Calculated properties

## InGaAl3Sb5 (Imm2), (010) surface, 8.8 Å film
r2SCAN+SOC results
remark: doubtful: it includes the strain energy of another functional's geometry
surface formation energy: 0.58 J/m2

## α-manganese molybdate, Al_{Mn} (site 2 of 2), 25% Al
PBEsol results
remark: not the ground state
total magnetic moment per cell: 14 Bohr magnetons
largest local magnetic moment (spin contribution): 3.937 Bohr magnetons

## Ta2MoPd (P4/mmm), (110) surface, 9.1 Å film
r2SCAN results
WF: 4.58 eV

## orthorhombic VPd₆Cu₅ (Cmmm, No. 65), (010)-oriented surface, 17.5 Å film
optPBE-vdW results
remark: doubtful: it includes the strain energy of another functional's geometry
surface formation energy: 1.52 J/m2

## monoclinic LiAgSb₂O₄ (Pm, No. 6)
HSE06 results
calculated bandgap: 3.19 eV

## LuPd2Si2 (I4/mmm), neutral Pd vacancy, 25-atom cell
r2SCAN+SOC results
mean density of states in a window of roughly ±0.4 eV centred on E_F: 0.435 states/eV per atom

## tetragonal Fe₃CoPt₄ (P4/mmm, No. 123), (110)-oriented surface, 5.7 Å film
WC results
magnetic moment per atom: 1.66 Bohr magnetons per atom

## BaRh2P2 (I4/mmm), neutral Ba vacancy, 25-atom cell
SCAN results
mean density of states in a window of roughly ±0.4 eV centred on E_F: 0.583 states/eV per atom

## tetragonal YTaGe (I4/mmm, No. 139), Hf_{Ta}, 1 in 10
HISS results
mean density of states in a window of roughly ±0.4 eV centred on E_F: 0.639 states/eV per atom

## hexagonal Pt₂Te (P6₃/mmc, No. 194)
PBEsol results
atomic volume: 19.2 A^3/atom

## MnFe5Sn2 (Amm2)
r2SCAN results
magnetic moment per atom: 1.92 Bohr magnetons per atom

## monoclinic RbO₂F₂ (C2/m, No. 12), (010)-oriented surface, 4.4 Å film
v2-sregTM results
calculated bandgap: 0.00 eV